{"compound": "bare buckled-dimer Si(100)-p(2×2) surface", "system": "band of the antisymmetric deformation of CH3 bonded to Si (mixed with the umbrella of CH3 bonded to N; 6 modes per cell) at the reacting site after the step SiMe3(NMe2) → SiMe3* + NMe2*, cell area 1.2 nm²", "method": "PBEsol", "remark": "not checked against measurements; the product may have lower forms", "IR intensity per cell from the dynamic dipole normal to the surface [km/mol]": 4.3}
{"compound": "alpha-cristobalite SiO2 (101) surface carrying 4.9 × 10¹⁴ single silanols/cm²", "system": "band of the O-H stretch of weakly hydrogen-bonded OH bonded to Si (2 modes per cell) at the reacting site before the step O-HfCl3* + H2O → O-HfCl2(OH)* + HCl (earlier: HfCl4 binds at O-H and loses Cl as HCl), cell area 1.6 nm²", "method": "PBEsol", "remark": "not checked against measurements", "IR intensity per cell from the dynamic dipole normal to the surface [km/mol]": 140}
{"compound": "NH2/NH-terminated β-Si3N4(0001) (6.0 NH2 nm⁻², 6.0 NH nm⁻²)", "system": "band of the rock of CH3 bonded to N (mixed with the antisymmetric Hf-N stretch of N bonded to two C and Hf; the 3rd highest in wavenumber of 3 such; 2 modes per cell) at the reacting site after the step N-H* + Hf(NMe2)4 → N-Hf(NMe2)3* + HNMe2, cell area 1.5 nm²", "method": "PBEsol", "remark": "not checked against measurements; the product may have lower forms", "IR intensity per cell from the dynamic dipole normal to the surface [km/mol]": 7.8}
{"compound": "hydroxylated (-111) face of monoclinic-phase HfO2 with singly coordinated OH at 2.3 nm⁻² and bridging OH at 2.3 nm⁻²", "system": "band of the O-H stretch of OH bonded to Hf (one mode per cell) at the reacting site before the step OH* + aniline → NHPh* + H2O, cell area 1.3 nm²", "method": "PBEsol", "remark": "not checked against measurements", "IR intensity per cell from the dynamic dipole normal to the surface [km/mol]": 10}
{"compound": "H-saturated Ge(100)-2×1 (two H per dimer, one on each Ge)", "system": "band of the bend of GeH bonded to three Ge (4 modes per cell) at the reacting site before the step Ge-H* + HfCl4 → Ge-HfCl3* + HCl, cell area 1.3 nm²", "method": "PBEsol", "remark": "not checked against measurements; rough, from few k-points", "integrated IR absorption intensity per cell, summed over both in-plane polarisations [km/mol]": 2200}
{"compound": "Si0.5Ge0.5(100)-(2×1), with one H on each dimer atom", "system": "band of the Ge-H stretch of GeH bonded to three Si (one mode per cell) at the reacting site before the step Si-H* + MoO2Cl2 → Si-MoO2Cl* + HCl, 1.2 nm² cell", "method": "PBEsol", "remark": "not checked against measurements; one random arrangement of the alloy", "IR intensity per cell from the dynamic dipole normal to the surface [km/mol]": 27}
{"compound": "bare Ru(0001) surface", "system": "band of the antisymmetric deformation of CH3 bonded to O (2 modes per cell) at the reacting site before the step OMe* + H* → MeOH (earlier: MeOH dissociates at a bond to H), cell area 1.0 nm²", "method": "r2SCAN+rVV10", "remark": "not checked against measurements", "IR intensity per cell from the dynamic dipole normal to the surface [km/mol]": 0.3}
{"compound": "NH2/H-terminated AlN(10-10) (one NH2 on each surface Al, one H on each surface N)", "system": "band of the antisymmetric C-H stretch of CH3 bonded to N (the lower in wavenumber of 2 such; one mode per cell) at the reacting site after the step N-H* + Hf(NEtMe)4 → N-Hf(NEtMe)3* + HNEtMe, cell area 0.9 nm²", "method": "rev-vdW-DF2", "remark": "not checked against measurements; the product may have lower forms", "IR intensity per cell from the dynamic dipole normal to the surface [km/mol]": 32}
{"compound": "(2×1)-reconstructed Si0.25Ge0.75(001) surface terminated with hydrogen except at the reaction site", "system": "band of the rock of GeH3 bonded to Si (mixed with the motion of the slab's own bonds; 4 modes per cell) at the reacting site after the step Ge2H6(g) → GeH3* + GeH3* (at the two atoms of one dimer (bare Si and bare Si)), cell area 2.5 nm²", "method": "PBEsol", "remark": "not checked against measurements; the product may have lower forms; rough, from few k-points", "integrated IR absorption intensity per cell, summed over both in-plane polarisations [km/mol]": 45}
{"compound": "hydroxylated α-Al2O3(0001) with a bridging OH density of 15.3 nm⁻²", "system": "band of the bend of OH bonded to two Al (mixed with the rock of CH3 bonded to Si; the 3rd highest in wavenumber of 3 such; 2 modes per cell) at the reacting site after the step O-H* + SiMe3Cl → O-SiMe3* + HCl, cell area 1.4 nm²", "method": "PBEsol", "remark": "not checked against measurements; the product may have lower forms", "IR intensity per cell from the dynamic dipole normal to the surface [km/mol]": 9.0}